Computed values

- SiO2(101) surface (α-cristobalite) bearing 4.9 OH/nm² as single silanols, reaction O-SiH2(NEt2)* + O → O-SiH(NEt2)* + OH (hydrogen abstraction by a radical; following O-H* + SiH2(NEt2)2 → O-SiH2(NEt2)* + HNEt2; the grafted Si is bonded to one O of the surface), surface supercell of 1.63 nm²: r²SCAN+rVV10 (remark: not checked against measurements; a lower path may exist; a spin crossing wasn't calculated; the path was followed in a higher electronic state; the saddle may be that of another motion) E_a (relative to the adsorbed state) 0.01 eV, E_TS − E(separated reactants) -0.19 eV, activation energy of the reverse reaction starting from the adsorbed products 6.37 eV, max(E_j − E_i) over all states i and later states j of the reaction path, including the desorbed state 5.98 eV